Simulation summary

anti-PbCl2-type rubidium telluride by MACE-MPA-0 (machine-learned potential) → volume 47.1 Å³/atom
β-potassium carbonate (space group C2/c), [010] axis strained uniaxially by +1% by DFT-PBE (remark: doubtful) → hole mass (harmonic mean over directions) 4.515 m_e
CdAlInTe4 (space group I-4) by DFT-PBE → volume 34.9 Å³/atom
orthorhombic Cr₂MoPb₆ (space group C222) by DFT-PBE (remark: not the ground state; doubtful) → computed band gap 0.00 eV